Calculated properties

PBEsol ΔSCF on r2SCAN+rVV10 geometries run on hydroxylated (001) surface of monoclinic HfO2 with 7.6 bridging OH groups per nm², F atom (bonded to 2 Hf of the surface) of reacted XeF2 (split into Xe (with no bond to the surface) and 2 × F (on Hf)), adsorbed at an areal density of 0.95/nm² (remark: its lab check passed, but had no case like this; other products may be lower) finished: core-level F 1s binding energy (from the vacuum level of the adsorbate-free surface, calibrated to one measured line) = 690.42 eV